HSE06 + spin-orbit coupling run on AgGaSeS (space group I212121), holes finished: thermopower S with 1e+18 carriers/cm³ at 300 K = 502 uV/K, thermopower S with 1e+19 carriers/cm³ at 300 K = 313 uV/K, thermopower S with 1e+20 carriers/cm³ at 300 K = 167 uV/K, thermopower S with 1e+21 carriers/cm³ at 300 K = 87 uV/K
r2SCAN+rVV10 run on rhombohedral MnSeS (space group #160) finished: average on-site IFC (Mn) = 182 N/m, average on-site IFC (Se) = 124 N/m, average on-site IFC (S) = 127 N/m